Formula	Space group	System	Theory	Calculated widest gap in the density of states around E_F [eV]	Calculated E_LUMO − E_HOMO [eV]	measured
AgSbO3	C2/m	neutral O vacancy (site 2 of 2), 30-atom cell	MN12-SX	1.874	1.874	undoped AgSbO3 (phase not stated): band gap 2.58 eV
rhombohedral KNbO3	R3m	Cs substituting for K, 1 in 9	GGA-PBEsol	2.264	2.264	-